DFT results

Within r2SCAN on r2SCAN+rVV10 geometries, a slab model of the orthorhombic Pca21 ZrO2 (001) surface (free-standing, 6 cation layers) (c as the polar axis, per 1×2 cell of area 53 Å²: 2 Sm replacing Zr in the innermost layers, 1 O missing, negative surface decorated with 2 H⁺ and positive surface with as many OH⁻) (remark: not checked against measurements; the doped film is only metastable; includes a rearrangement of a face) is found to have an E_sol(Sm), bixbyite Sm2O3 consumed, monoclinic ZrO2 released of -0.065 eV per Sm.